{"formula": "CH3CH(CH3)C(CH3)CH3 adsorbed on Ru(10-15)", "xc": "rev-vdW-DF2", "shortest bond from adsorbate C to surface Ru [Å]": 2.15, "shortest bond from adsorbate H to surface Ru [Å]": 1.80, "longest C-C bond length within the adsorbate [Å]": 1.53, "C-H bond length within the adsorbate [Å]": 1.24}